Computed values

* orthorhombic VZrSiGe [Pmm2]: rSCAN DOS within ~0.2 eV of EF 0.776 states/eV per atom